SnSTe (I212121), -3% [100] uniaxial strain | DD-RSH-CAM+SOC | computed direct gap Eg,dir: 2.079 eV
Ga2SSe2 (Imm2) | PBEsol+D4 | computed direct gap Eg,dir: 1.340 eV
Al7As4Sb3 (R3m) | M11-L | computed direct gap Eg,dir: 1.331 eV
RbKS (P4/nmm) | hybrid DFT (HSE06) | computed direct gap Eg,dir: 3.109 eV
Sn2Ge3 (R-3m) | hybrid DFT (HSE06) (remark: doubtful) | computed direct gap Eg,dir: 0.308 eV
SnSi3 (R-3m), ε_biax = -1.5% in the (0001) plane | hybrid DFT (HSE06) | computed direct gap Eg,dir: 1.104 eV
K2NiF4-type Ca2SiO4, ε_biax = +3% in the (100) plane | GLLB-SC | computed direct gap Eg,dir: 8.481 eV
HfS (I41md), ε_biax = -2% in the (001) plane | hybrid DFT (HSE06) | computed direct gap Eg,dir: 0.583 eV | elastic strain energy: 14.87 meV atom⁻¹ | average in-plane stress (σxx + σyy)/2 (tensile > 0): -7.182 GPa
KN3 (R-3m) | hybrid DFT (HSE06) | computed direct gap Eg,dir: 5.728 eV
KRbCa2AsSb (P4mm) | QSGW | computed direct gap Eg,dir: 2.655 eV
Cu3AgCl4 (I-42m), ε_biax = -0.8% in the (001) plane | GW (G0W0@HSE06) | computed direct gap Eg,dir: 2.439 eV
B5PAs2Sb2 (Imm2) | HSE12s | computed direct gap Eg,dir: 0.958 eV | mh* (harmonic average over directions): 0.227 mₑ | GH: 125.1 GPa | Young's modulus (Voigt–Reuss–Hill average): 286.9 GPa | Poisson's ratio from the Hill-averaged bulk and shear moduli: 0.147 | estimated Vickers hardness (empirical correlation): 18.89 GPa
InSiTe3 (P-31m) | hybrid DFT (HSE06) | computed direct gap Eg,dir: 1.289 eV
Ge3S2BrCl (Cm) | hybrid DFT (HSE06) | computed direct gap Eg,dir: 1.248 eV
Ca2Zn3Se5 (R3m) | DD-r2SCANH+SOC | computed direct gap Eg,dir: 2.823 eV
CuAg2C3N3S3 (Cm) | hybrid DFT (HSE06) | computed direct gap Eg,dir: 3.577 eV
RuSe2 (C2/m), +3.6% shear strain between [001] and [010] | optB88-vdW | computed direct gap Eg,dir: 0.261 eV
H2SeCl (P1), at p = 4 GPa | r2SCAN+D3(BJ) | computed direct gap Eg,dir: 2.887 eV
MgAg2SnS4 (I-42m) | HSEsol | computed direct gap Eg,dir: 1.549 eV
GaAlB2N4 (R3m), ε_biax = -1% in the (0001) plane | hybrid DFT (HSE06) | computed direct gap Eg,dir: 4.984 eV
PtTeI2 (P21/m) | DSH | computed direct gap Eg,dir: 1.336 eV
InGa5Sb6 (Pmm2) | B3PW91 | computed direct gap Eg,dir: 0.764 eV
α-Zn2V2O7 (C2/c) | hybrid DFT (HSE06) | computed direct gap Eg,dir: 4.358 eV
MgPb2SnSe4 (C2/m), at p = 2 GPa | hybrid DFT (HSE06) | computed direct gap Eg,dir: 0.857 eV
NaInTe2 (P-4m2) | WC | computed direct gap Eg,dir: 0.628 eV
Rb2KTcO4 (I-4), at p = 10 GPa | DFT (PBEsol) | computed direct gap Eg,dir: 1.223 eV
LaIrH6 (R-3m) | HISS | computed direct gap Eg,dir: 4.640 eV
Ba5Te3SSe (Cm), under +1.8% shear between [001] and [010] | DFT (PBEsol) | computed direct gap Eg,dir: 1.780 eV
LaHS2 (P21/m), -3% [100] uniaxial strain | rSCAN | computed direct gap Eg,dir: 2.837 eV
Rb2SnZn2Te4 (C2/m) | hybrid DFT (HSE06) | computed direct gap Eg,dir: 1.423 eV | mh* (harmonic average over directions): 0.679 mₑ
LiNaAl2S4 (I-4) | hybrid DFT (HSE06) | computed direct gap Eg,dir: 4.882 eV
AgZnAsO4 (I-4) | DD-RSH-CAM | computed direct gap Eg,dir: 5.523 eV